HSE06 on r2SCAN geometries run on In-Ga-Zn oxide (amorphous, 3:1:1 metal atomic ratio), O atom (bonded to 1 In, 1 Ga and 2 Zn; 3.67 Å from the defect) at an O vacancy holding one H (charge -1; as H on metal; the missing O was bonded to 2 In and 2 Zn; nearest metals Ga at 1.6 Å, In at 1.6 Å, Zn at 2.1 Å, Ga at 3.2 Å and Zn at 3.4 Å) (remark: such values missed their lab check; a learned potential made the glass; it may ionize in a larger cell; metals trap two of the electrons, and in HSE06 such forms are almost never as stable as charge +1) finished: ¹⁷O quadrupole coupling constant (C_Q) = -2.65 MHz
transition-state theory with Eckart tunneling on ωB97M-V//ωB97X-D3(BJ) run on gas-phase addition pathway from WOCl₄ + BH₃ to WH(BH₂O)Cl₄ (remark: not checked against measurements; may be far slower at low pressure) finished: log10 of the fraction of collisions leading to reaction at 100 °C (high-pressure limit) = -4.8, log10 of the fraction of collisions leading to reaction at 200 °C (high-pressure limit) = -4.6, log10 of the fraction of collisions leading to reaction at 300 °C (high-pressure limit) = -4.4, log10 of the fraction of collisions leading to reaction at 400 °C (high-pressure limit) = -4.3
RPBE//rev-vdW-DF2 run on CH₃C(C)C(ads) → CH₃CC(ads) + C(ads) on Rh(111) finished: activation energy (Ea) relative to the adsorbed reactant state = 1.09 eV
HSE06 on r2SCAN+rVV10 geometries run on 2H-WS2 (P63/mmc) with Br on 6.25% of the S sites (2.3×10²¹ cm⁻³), bulk layered crystal, periodic array of neutral dopants, at the undoped r2SCAN+rVV10 lattice, no spin-orbit coupling (remark: not checked against measurements) finished: calculated host Eg without dopants = 1.576 eV
ωB97M-V//ωB97X-D3(BJ) run on gas-phase dissociative electron attachment e⁻ + BCl2(NEt2) → BCl(NEt2) + Cl⁻ (remark: not checked against measurements) finished: minimum energy thermochemically required for the reaction at 0 K = 1.69 eV
LC-ωPBE-D3(BJ)/SMD//B3LYP-D4 run on OH⁻-induced Si–Si cleavage of SiH(SiH₃)(OH)-SiH₃ in water (cluster model for Si), 3 added explicit waters, c(etchant) = 1 mol/L, along the associative path (remark: this method missed its lab check) finished: largest free energy barrier at 25 °C measured from the reactants or any preceding minimum = 52.2 kJ mol⁻¹, log₁₀(k_TST/s⁻¹) per bond (25 °C, [etchant] = 1 M) = 3.6
r2SCAN+rVV10 run on hydroxylated m-HfO₂(1̄11) with 2.3 terminal and 2.3 bridging OH groups per nm², band of the bend of OH bonded to two Hf (the 3rd highest in wavenumber of 4 such; one mode per cell) at the reacting site before the step (O)2HfCl2* + H2O → (O)2HfCl(OH)* + HCl (earlier: HfCl4 binds at O-H and loses Cl as HCl, then the grafted group loses Cl as HCl to another O-H), slab model with a cell area of 1.3 nm² (remark: such values missed their lab check in r2SCAN+rVV10) finished: ω_harm = 869 cm-1, harmonic frequency ω of the deuterated analog (D for H) = 630 cm-1
PBEsol ΔSCF on r2SCAN+rVV10 geometries run on hydroxylated (001) surface of anatase TiO₂ with 4.7 terminal OH groups per nm², N atom (in C6H19N2Si, which has no bond to the surface; bonded to H, 2 C and Si; donating an H bond to O) of reacted SiMe2(NMe2)2 (turned into C6H19N2Si (with H from the slab, with no bond to the surface)), adsorbed at an areal density of 0.78/nm² (remark: its lab check passed, but had no case like this; the real surface's full reconstruction is left out; other products may be lower) finished: EB(N 1s) (adsorbate-free surface E_vac = 0, calibrated to one experimental line) = 406.34 eV
DFT-r2SCAN run on Hf₀.₅Zr₀.₅O₂:Sr (3.12 cat%) in the monoclinic P21/c phase with compensating V_O on 1.56% of sites, fully relaxed Zr₁₆Hf₁₅SrO₆₃ supercell, one special quasi-random structure (remark: not checked against measurements) finished: energy relative to the polar orthorhombic Pca2_1 phase = -41.7 meV per formula unit
optB88-vdW//rev-vdW-DF2 run on reaction AlH(N(CH3)3)* → Al(N(CH3)3)* + H* on Al-terminated RuAl(100) (remark: this method puts whole depositions too far uphill) finished: ΔrE for separately adsorbed species = 0.43 eV
PBE0-D3(BJ)//ωB97X-D3(BJ) run on gas-phase electron-impact dissociative ionization Hf(NH₂)₂ + e⁻ → NH₂⁺ + Hf(NH₂) + 2e⁻ (remark: not checked against measurements; the spin-orbit correction may lower a closed shell slightly too much) finished: minimum energy thermochemically required for the reaction at 0 K = 15.44 eV
DFT-HSE06 run on wurtzite GaN, substitutional bismuth on the gallium site (Bi_{Ga}), Δμi = 0 for all elements, relative to the elemental phases (remark: not checked against measurements) finished: midgap formation energy = 4.88 eV, most stable charge state with the Fermi level at midgap = 1 e, ΔEf(q = +2) with the Fermi energy at the VBM = 1.89 eV, ΔEf(q = +1) with the Fermi energy at the VBM = 3.27 eV, ΔEf(q = 0) with the Fermi energy at the VBM = 5.29 eV
DFT-r2SCAN run on a-Ga-Zn-O (cation ratio Ga:Zn = 1:1), O atom (bonded to 1 Ga and 2 Zn; 3.49 Å from the defect) at interstitial H (charge +1; as a hydroxyl; nearest metals Zn at 2.3 Å, Zn at 2.4 Å, Zn at 2.5 Å, Zn at 2.8 Å and Zn at 3.2 Å) (remark: not checked against measurements; a learned potential made the glass; without the cell's charged background, about 0.2 eV higher per unit of positive charge; with the core hole its sign may differ) finished: O 1s binding energy shift in the initial-state approximation, relative to the O mean in the pristine film = -0.24 eV, O 1s binding energy shift in the initial-state approximation, relative to the same atom without the defect = 0.17 eV
DFT-r2SCAN run on WN (space group Pm3̄m), interstitial fluorine diffusion, F on the N site with that atom kicked out in the ground state, at the highest saddle point for 3D diffusion, where F has 3 W and 3 N neighbors finished: QTAIM atomic charge q(F) = -0.73 e, V_Bader(F) = 6.9 Å³
ωB97M(2)//PBE0-D3(BJ) run on gas-phase reaction [GaCl2(OiPr)]2 → 2 GaCl2(OiPr) (remark: not checked against measurements) finished: enthalpy of dissociation at 298 K = 239.5 kJ mol⁻¹
r2SCAN+rVV10 run on one Mo atom on free-standing monolayer h-BN with a 21.8° tilt boundary of pentagons and heptagons, with N-N bonds (remark: this method missed its lab check; the highest hop lies on one face, not in the crossing) finished: transition-state energy for penetration relative to the free atom = 0.55 eV, formation energy of the pass-through transition state, referenced to bulk Mo = 6.55 eV, energy difference between the penetration transition state and an adatom on the pristine sheet, positive if the transition state is higher = 0.80 eV
r2SCAN+rVV10 on r2SCAN geometries run on an extra Al atom in amorphous SrTiO3, charge +3, Fermi level at mid-gap, mean over cells' lowest sites (remark: not checked against measurements; a learned potential made the glass) finished: heat of solution relative to bulk Al = -4.33 eV, E_sol vs. isolated Al atom = -8.07 eV
CCSD(T)//ωB97X-D3(BJ) run on gaseous SiCl2(NEtMe), name: dichloro(ethylmethylamido)silicon (remark: not checked against measurements) finished: vertical ionisation energy (VIE) = 7.59 eV, adiabatic ionization energy (AIE) = 6.54 eV, electron affinity (vertical) = 1.17 eV, adiabatic electron affinity = 2.30 eV, vertical detachment energy of the anion = 3.30 eV
DD-RSH-CAM run on α-Si3N4 (space group P31c), Rh on Si's site, on the 6c site with 4 N neighbours at a mean 1.74 Å (remark: less sure for a partly filled d or f shell; an unsure finite-size correction; the carriers may be the host's own; a charge may not be stable) finished: (4−/5−) level relative to the valence band maximum = 6.64 eV, (4−/5−) level's depth below the conduction band minimum = 0.61 eV
ωB97M-V without VV10//ωB97X-D3(BJ) run on gaseous RuH2Cl2, name: dichlorodihydridoruthenium finished: molecular dipole moment = 0.41 D
r2SCAN-D4//ωB97X-D3(BJ) run on gas-phase dissociative ionization e⁻ + Ru(MeCp)H → RuH + MeCp⁺ + 2 e⁻ (remark: not checked against measurements; a ground state's spin is unsure) finished: minimum energy thermochemically required for the reaction at 0 K = 11.50 eV
B2GP-PLYP-D3(BJ)//ωB97X-D3(BJ) run on the gas-phase dissociative electron attachment e⁻ + V(O)Me → VO⁻ + CH3 (remark: not checked against measurements; spin-contaminated) finished: minimum energy thermochemically required for the reaction at 0 K = 1.28 eV
optB88-vdW//rev-vdW-DF2 run on reaction Ti(N(CH3)2)(NH3)* → Ti(HN(CH3)2)(NH2)* on N/Ti-terminated TiN(100) (remark: this method puts whole depositions too far uphill) finished: ΔrE for separately adsorbed species = -0.07 eV
ωB97M-V//ωB97X-D3(BJ) run on gaseous IrI4, name: iridium tetraiodide (remark: a ground state's spin is unsure) finished: Ir-centred 5d character of the orbital holding the additional electron in the structurally relaxed anion = 60 %, I-centred 5p character of the orbital holding the additional electron in the structurally relaxed anion = 39 %, r.m.s. radius of the attached electron's orbital in the geometry-optimised anion = 2.1 Å
PBEsol on HSE06 geometries run on diamond cubic Si, germanium-vacancy complex (V_{Si}–Ge_{Si}), charge +1, spin 1/2, about Cs symmetry, nucleus: Si with 4 Si at 2.36 Å, 5.92 Å from the atom with the most spin, mean of 2 alike (remark: sensitive to the k-mesh) finished: Voronoi atomic spin population ρ = 0.015 electrons
DFT-r2SCAN run on substitutional N at the O site in a-InGaZnO with In:Ga:Zn = 2:3:1, at an O site originally bonded to Ga at 1.86 Å, In at 2.05 Å, Ga at 2.23 Å, Fermi level at the conduction band minimum, against ½N2 and ½O2 (remark: a learned potential made the glass; not checked against measurements, and a related check on crystals missed; one site in one model; may include the glass's own relaxation) finished: E_form, charge state +1 = 5.04 eV, E_form, charge state -1 = 3.63 eV
ωB97M-V//ωB97X-D3(BJ) run on gas-phase dissociation Hf(NH2)(NMe2)2⁻ → Hf(NMe2)2 + NH2⁻ (remark: not checked against measurements) finished: dissociation energy (T = 0 K) = 3.71 eV
r2SCAN+rVV10 run on single Cr atom on freestanding pristine monolayer InSe, where the adatom comes to rest (remark: this method missed its lab check) finished: distance from the sheet's mid-plane = 3.06 Å
RPBE//rev-vdW-DF2 run on bond scission of adsorbed AlHI₂ that gives AlI₂* and H* on copper (111) finished: activation energy (Ea) relative to the adsorbed reactant state = 0.01 eV, transition-state energy referenced to the vapour-phase reactant = -0.91 eV
r2SCAN molecular dynamics run on graphite(0001), one impact of a neutral 14 eV Ar atom, incident at 60° from the normal, on a line that passes 1.62 Å from C at the top and 0.99 Å from C at the top, slab at 0 K, depths below the host's highest atom, negative above it (remark: one trajectory, not a mean) finished: projectile depth at 1.3 fs = -3.42 Å, projectile depth at 9.2 fs = -3.10 Å, projectile depth at 17.1 fs = -2.77 Å, projectile depth at 25.1 fs = -2.46 Å, projectile depth at 33.3 fs = -2.19 Å, projectile depth at 42 fs = -1.99 Å
ωB97M-V//ωB97X-D3(BJ) run on gaseous RuOF4, name: tetrafluorooxoruthenium (remark: not checked against measurements; a ground state's spin is unsure) finished: adiabatic electron affinity = 4.51 eV
RPBE on rescaled rev-vdW-DF2 geometries run on Al-terminated Al₃Ta(110) slab with P substituted at one Al site 4.0 Å below the surface (remark: the same calculation in rev-vdW-DF2 missed its lab check on pure metals) finished: ΔE_sub (P from PH₃(g) − 3/2 H₂(g), Al to Al(s)) = 0.67 eV